Calculations on Ga substituting for Si (site 1 of 2) in HfTiSi2C4 (space group P3m1) (1 in 8) with PBE yield a substitution energy E_sub of 1.9 eV.

Calculations on Si substituting for As in chalcopyrite ZnGeAs2 (space group I-42d) (under +3% of biaxial strain in the (001) plane, 1 in 16) with PBEsol (remark: doubtful) yield a substitution energy E_sub of 1.1 eV.

With PBEsol, we obtain for Ba substituting for Th in ThAu (space group Cmcm) (1 in 12) a substitution energy E_sub of 0.7 eV.

With WC, we obtain for an Au substitutional on Ca in calcium cadmium fluoride CaCdF4 (space group R-3m, #166) (1 in every 4 substituted) (remark: doubtful: it includes the strain energy of another functional's geometry) a substitution energy E_sub of 11.0 eV.

Calculations on a Te substitutional on P (next to 1 Mo, 4 Ta and 1 W) in ordered TaW0.5Mo0.5P2 (space group Amm2, #38) (1 in every 12 substituted) with PBE (remark: doubtful: it includes the strain energy of another functional's geometry) yield a substitution energy E_sub of 3.4 eV.

With LAK, we obtain for Pb substituting for Hf in HfSiS (space group P4/nmm) (under -1% of biaxial strain in the (001) plane, 1 in 8) (remark: doubtful: it includes the strain energy of another functional's geometry) a substitution energy E_sub of 5.6 eV.

With r2SCAN, we obtain for a Te substitutional on Bi in Al5Sb4Bi (space group I-4m2, #119) (1 in every 5 substituted) (remark: doubtful: it includes the strain energy of another functional's geometry) a substitution energy E_sub of 0.2 eV.

Calculations on an Au substitutional on Cd in lead cadmium telluride PbCdTe2 (space group R3m, #160) (1 in every 7 substituted) with PBE+D3(BJ) (remark: doubtful) yield a substitution energy E_sub of 0.9 eV.

Calculations on a Bi substitutional on Ca in rock salt calcium monoselenide (space group Fm-3m, #225) (1 in every 16 substituted) with vdW-DF-cx (remark: doubtful: it includes the strain energy of another functional's geometry) yield a substitution energy E_sub of 5.1 eV.

Calculations on a Li substitutional on Zn (site 1 of 3) in magnesium zinc oxide MgZn5O6 (space group R3, #146) (1 in every 20 substituted) with PET-OMAD-S (machine-learned potential) yield a substitution energy E_sub of -0.2 eV.

Calculations on a Te substitutional on P in Zn2PBr (space group P3m1, #156) (1 in every 9 substituted) with PET-MAD-S 1.6 (machine-learned potential) yield a substitution energy E_sub of 0.2 eV.

Calculations on F substituting for O (site 4 of 8) in HfZrTi2O8 (space group Pmm2) (1 in 16) with PBE yield a substitution energy E_sub of 0.1 eV.